DFT results

crystal & case & theory & remark & result \\
\hline
thermal AB-cycle ALD of NiAl (A = Ni(CH2CHCH2)2, B = AlH(CH3)2) on Al/Ni-terminated NiAl(110) & doses: 10 Pa for 2 s then 100 Pa for 10 s, with 5 s purges & a mean-field microkinetic model on RPBE//rev-vdW-DF2 (worse than guessing on published processes) & this model missed its lab check; growth from the precursor alone may be false; the model has no sink for the precursor's carbon, so any that stays limits growth; saturation is unsure, as dense layers rebuild the surface; no growth of NiAl, with solid C favoured; that may be false, as this functional puts deposition too far uphill & net Al growth per cycle (100 °C) 0.00 atoms/nm²; net Ni growth per cycle (100 °C) 0.00 atoms/nm²; net Al growth per cycle (200 °C) 0.00 atoms/nm²; net Ni growth per cycle (200 °C) 0.00 atoms/nm² \\
Al3Ta deposition by thermal ALD with successive exposures of aluminum-terminated Al3Ta(110) to TaI5, Al(N(CH3)2)3 and H2 & doses: 10 Pa for 2 s then 100 Pa for 10 s then 100 Pa for 10 s, with 5 s purges & a mean-field microkinetic model on optB88-vdW//rev-vdW-DF2 (worse than guessing on published processes) & this model missed its lab check; growth from the precursor alone may be false; some by-products' volatility is assumed; saturation is unsure, as dense layers rebuild the surface; no growth of Al3Ta, with solid TaC favoured; that may be false, as this functional puts deposition too far uphill; not yet steady & net Al growth per cycle (100 °C) 0.00 atoms/nm²; net Ta growth per cycle (100 °C) 0.00 atoms/nm² \\
thermal ALD of RuAl on Al-terminated RuAl(100) from RuCp2, then AlCl3, then H2 & doses: 10 Pa for 2 s then 100 Pa for 10 s then 100 Pa for 10 s, with 5 s purges & a mean-field microkinetic model on rev-vdW-DF2 (worse than guessing on published processes) & this model missed its lab check; the model has no sink for the precursor's carbon, so any that stays limits growth; no growth of RuAl, with solid C favoured; that may be false, as this functional puts deposition too far uphill; not yet steady & net Al growth per cycle (300 °C) 0.0078 atoms/nm²; net Ru growth per cycle (300 °C) 0.0090 atoms/nm² \\
thermal AB-cycle ALD of CoAl (A = Co2(CO)8, B = Al(C2H5)3) on Al/Co-terminated CoAl(110) & doses: 10 Pa for 2 s then 100 Pa for 10 s, with 5 s purges & a mean-field microkinetic model on r2SCAN+rVV10//rev-vdW-DF2 (worse than guessing on published processes) & this model missed its lab check; growth from the precursor alone may be false; the model has no sink for the precursor's carbon, so any that stays limits growth; the slab's lower magnetic state isn't used; unlimited, CVD-like growth from an endless supply of gas, off the film's composition, with solid C favoured; not yet steady & net Al growth per cycle (100 °C) 0.00 atoms/nm²; net Co growth per cycle (100 °C) 0.27 atoms/nm² \\
thermal ALD of Al3Sc on Al/Sc-terminated Al3Sc(111) from Sc(Me-amd)3, then Al(CH3CH(CH2)CH3)3 & doses: 10 Pa for 2 s then 100 Pa for 10 s, with 5 s purges, Me-amd: N,N'-dimethylacetamidinate & a mean-field microkinetic model on rev-vdW-DF2 (worse than guessing on published processes) & this model missed its lab check; the precursor already loosens a ligand as it lands; the model has no sink for the precursor's carbon, so any that stays limits growth; saturation is unsure, as dense layers rebuild the surface; the cycles deposit an excess of the co-reactant's metal, with solid AlN favoured; the co-reactant alone keeps depositing its own metal & net Al growth per cycle (200 °C) 200 atoms/nm²; net Sc growth per cycle (200 °C) 0.0059 atoms/nm²; net Al growth per cycle (300 °C) 28000 atoms/nm²; net Sc growth per cycle (300 °C) 0.00 atoms/nm²; net Al growth per cycle (400 °C) 570000 atoms/nm²; net Sc growth per cycle (400 °C) 0.00 atoms/nm² \\
thermal ALD of Al3Ti on Al-terminated Al3Ti(110) from Ti(N(CH3)2)4, then Al(CH3)2Cl, then H2 & doses: 10 Pa for 2 s then 100 Pa for 10 s then 100 Pa for 10 s, with 5 s purges & a mean-field microkinetic model on RPBE//rev-vdW-DF2 (worse than guessing on published processes) & this model missed its lab check; the model has no sink for the precursor's carbon, so any that stays limits growth; saturation is unsure, as dense layers rebuild the surface; the cycles deposit an excess of the co-reactant's metal, with solid C favoured; the co-reactant alone keeps depositing its own metal & net Al growth per cycle (400 °C) 25 atoms/nm²; net Ti growth per cycle (400 °C) 0.00 atoms/nm² \\
IrAl-on-IrAl(110) thermal ALD (Al/Ir-terminated starting surface, Ir(CH2CHCH2)(CO)3 pulse, then Al(CH3)2Cl pulse, then H2 pulse) & doses: 10 Pa for 2 s then 100 Pa for 10 s then 100 Pa for 10 s, with 5 s purges & a mean-field microkinetic model on RPBE//rev-vdW-DF2 (worse than guessing on published processes) & this model missed its lab check; growth from the precursor alone may be false; the model has no sink for the precursor's carbon, so any that stays limits growth; self-limited growth; growth that counts as self-limited may still rise with the dose & net Al growth per cycle (400 °C) 7.2 atoms/nm²; net Ir growth per cycle (400 °C) 7.2 atoms/nm² \\
thermal ALD of TiAl on Al-terminated γ-TiAl(110) from TiI4, then AlH3(N(CH3)3) & doses: 10 Pa for 2 s then 100 Pa for 10 s, with 5 s purges & a mean-field microkinetic model on rev-vdW-DF2 (worse than guessing on published processes) & this model missed its lab check; some by-products' volatility is assumed; the cycles deposit an excess of the co-reactant's metal, off the film's composition; the amount may depend on the film's assumed reach; the co-reactant alone keeps depositing its own metal & net Al growth per cycle (300 °C) 220 atoms/nm²; net Ti growth per cycle (300 °C) 12 atoms/nm²; net Al growth per cycle (400 °C) 7400 atoms/nm²; net Ti growth per cycle (400 °C) 15 atoms/nm² \\
thermal ALD of CuAl2 on Al-terminated θ-CuAl2(001) from [Cu(Me-amd)]2, then Al(C2H5)3 & doses: 10 Pa for 2 s then 100 Pa for 10 s, with 5 s purges, Me-amd: N,N'-dimethylacetamidinate & a mean-field microkinetic model on rev-vdW-DF2 (worse than guessing on published processes) & this model missed its lab check; growth from the precursor alone may be false; the precursor already loosens a ligand as it lands; the model has no sink for the precursor's carbon, so any that stays limits growth; saturation is unsure, as dense layers rebuild the surface; no growth of CuAl2, with solid AlN favoured; that may be false, as this functional puts deposition too far uphill; the co-reactant alone keeps depositing its own metal & net Al growth per cycle (300 °C) 0.00 atoms/nm²; net Cu growth per cycle (300 °C) 0.00 atoms/nm² \\
thermal atomic layer deposition of RhAl on the Al/Rh-terminated RhAl(110) surface using rhodium acetylacetonate (Rh(acac)3) followed by AlI3 and then H2 & doses: 10 Pa for 2 s then 100 Pa for 10 s then 100 Pa for 10 s, with 5 s purges, acac: acetylacetonate & a mean-field microkinetic model on optB88-vdW//rev-vdW-DF2 (worse than guessing on published processes) & this model missed its lab check; the model has no sink for the precursor's carbon, so any that stays limits growth; no growth of RhAl, with solid Al2O3 favoured; that may be false, as this functional puts deposition too far uphill & net Al growth per cycle (100 °C) 0.00 atoms/nm²; net Rh growth per cycle (100 °C) 0.00 atoms/nm²; net Al growth per cycle (200 °C) 0.00 atoms/nm²; net Rh growth per cycle (200 °C) 0.00 atoms/nm²; net Al growth per cycle (300 °C) 0.00 atoms/nm²; net Rh growth per cycle (300 °C) 0.00 atoms/nm² \\